Simulation summary

At the r²SCAN level, Er on the Y site (Er_Y) in trigonal yttrium oxide fluoride (remark: may be far off, from a poor partition) shows a Bader charge of the Er atom (defect charge 0) of 2.26 e, a Bader charge of the Er atom (defect charge -1) of 2.21 e and a Bader charge of the Er atom (defect charge -2) of 2.13 e.

According to r²SCAN+rVV10, Er on Bi's site in rhombohedral Bi2Te3 [R-3m] has a Bader charge of the Er atom (defect charge 0) of 1.77 e.